Calculated properties

compound & symmetry & functional & absorption cross section per unit volume of a small sphere in water from 400 to 700 nm [μm²/μm³] & absorption cross section per unit volume of a small sphere in water from 700 to 1350 nm [μm²/μm³] \\
\hline
PSe2Sn6Te3 & C2/m, no. 12 & r²SCAN+rVV10 & 8.6 & 1.5 \\
AlRu2Sn & P4/mmm, no. 123 & r2SCAN & 13 & 12 \\
Sc6Pd5In & Immm & r2SCAN & 27 & 8.2 \\
Ga6IrLa & P4/mmm, no. 123 & r2SCAN & 14 & 5.8 \\
HfIrPd2 & P4/mmm, no. 123 & r2SCAN & 6.6 & 4.8 \\
AsBi2La4Se & P2/m, no. 10 & r²SCAN+rVV10 & 11 & 4.0 \\
Cu9Mn3P7Tb2 & P-6, no. 174 & r2SCAN & 12 & 3.2 \\
AuGe & Fddd & r2SCAN & 9.2 & 1.8 \\
Ca3Ge7Ru2 & Cmmm, no. 65 & r2SCAN & 17 & 6.6 \\
B4NiY & Pbam, no. 55 & r2SCAN & 15 & 8.5 \\
Ag2Al5 & R-3m, no. 166 & r2SCAN & 6.4 & 1.6 \\
As3AuLa2Rh4 & P-4m2, no. 115 & r2SCAN & 15 & 5.7 \\